* CoAl (Pm-3m), interstitial Ar, most stable site, Ar next to 2 Co and 4 Al: DFT-r2SCAN (remark: run without spin, though r2SCAN would give the crystal moments) partial charge on argon from Bader analysis -0.68 e, Ar Bader volume 12.8 Å^3